DFT results

Calculations on a Br(Te) center (site 2 of 2) in NbWSe3Te (space group P3m1, #156) (site fraction 1/6) with rVV10 yield a substitutional energy of -0.2 eV.
With BEEF-vdW, we obtain for an Al(Si) center in Pu3Si2 (space group P4/mbm, #127) (site fraction 1/12) (remark: doubtful: it includes the strain energy of another functional's geometry) a substitutional energy of 1.2 eV.
With HSE, we obtain for a Cr(Ni) center in L12 trinickel silicide (site fraction 1/24) (remark: doubtful: it includes the strain energy of another functional's geometry) a substitutional energy of -0.3 eV.
With r2SCAN+rVV10, we obtain for an In(Al) center in chalcopyrite silver aluminium selenide (site fraction 1/10) a substitutional energy of 0.9 eV.
With GGA-PBEsol, we obtain for a Se(Sb) center (site 1 of 2) in ordered InAs0.5Sb0.5 (space group P1, #1) (site fraction 1/8) (remark: doubtful) a substitutional energy of -0.5 eV.
With PET-OMAD-S (machine-learned potential), we obtain for a Ti(Zr) center in Zr4Ru7Si6 (space group Im-3m, #229) (site fraction 1/8) a substitutional energy of 0.6 eV.
With DFT-LDA, we obtain for a Pd(Ni) center in Y2NiAl4Si2 (space group C2/m, #12) (site fraction 1/4) (remark: doubtful: it includes the strain energy of another functional's geometry) a substitutional energy of -0.2 eV.
Calculations on a Se(Si) center (11-fold site) in Fe3Al2Si3 (space group P-1, #2) (site fraction 1/12) with r²SCAN yield a substitutional energy of 2.3 eV.
With r2SCAN+D4, we obtain for a La(Ba) center (10-fold site) in Ba4Al5 (space group P6_3/mmc, #194) (site fraction 1/16) a substitutional energy of 0.1 eV.
Calculations on Zn substituting for Cd (site 1 of 2) in MgCd3Te4 (space group Amm2) (1 in 12) with WC yield a substitutional energy of 0.1 eV.
With HSE, we obtain for an As(Si) center (6-fold site) in Hf2Ni12Si7 (space group P-3, #147) (site fraction 1/14) (remark: doubtful: it includes the strain energy of another functional's geometry) a substitutional energy of 0.5 eV.
Calculations on a Tl(Cd) center in cadmium indate (space group I4_1/amd, #141) (site fraction 1/4) with vdW-DF-cx (remark: doubtful: it includes the strain energy of another functional's geometry) yield a substitutional energy of 1.2 eV.
With MACE-MPA-0+D3(BJ) (machine-learned potential), we obtain for a W(In) center in β-indium monoselenide (space group P6_3/mmc, #194) (site fraction 1/16) a substitutional energy of 3.2 eV.
Calculations on an In(Sn) center (site 2 of 2) in SrCa3Sn4O12 (space group Pm, #6) (site fraction 1/8) with HSE (remark: doubtful: it includes the strain energy of another functional's geometry) yield a substitutional energy of 3.2 eV.
With TM, we obtain for an In(Ga) center in Ba3Ga2Al3 (space group P6_3/mmc, #194) (site fraction 1/8) (remark: doubtful: it includes the strain energy of another functional's geometry) a substitutional energy of 0.2 eV.
Calculations on a Bi(Si) center (site 1 of 3) in PtNi2Si3 (space group R3m, #160) (site fraction 1/12) with HSE yield a substitutional energy of 1.3 eV.
With r²SCAN, we obtain for an Ag(In) center in A15 Nb3In (site fraction 1/8) a substitutional energy of 1.0 eV.
Calculations on an Au(Ge) center in GeBi2Te4 (space group R-3m, #166) (site fraction 1/4) with BEEF-vdW (remark: doubtful: it includes the strain energy of another functional's geometry) yield a substitutional energy of 0.8 eV.
With r2SCAN+D3(BJ), we obtain for an Au(Cu) center in Mg4CuO5 (space group I4/mmm, #139) (site fraction 1/5) (remark: doubtful: it includes the strain energy of another functional's geometry) a substitutional energy of 3.1 eV.
Calculations on substitutional vanadium on the Hf site in a sheet of Hf3S4Se2 (site fraction 1/12) with r²SCAN yield a substitutional energy of 2.8 eV.
Calculations on a Co(Au) center in A15 Ta3Au (space group Pm-3n, #223) (site fraction 1/8) with AM05 (remark: doubtful: it includes the strain energy of another functional's geometry) yield a substitutional energy of -0.1 eV.
With r²SCAN, we obtain for a Sn(Ge) center in Cu7Ge (space group Fm-3m, #225) (site fraction 1/4) a substitutional energy of 0.3 eV.
Calculations on a Si(In) center in CaYAgIn (space group F-43m, #216) (site fraction 1/8) with HSE (remark: doubtful: it includes the strain energy of another functional's geometry) yield a substitutional energy of -0.2 eV.
With DFT-LDA, we obtain for a Pb(P) center (site 5 of 7) in Ag3P11 (space group Cm, #8) (site fraction 1/22) a substitutional energy of 1.0 eV.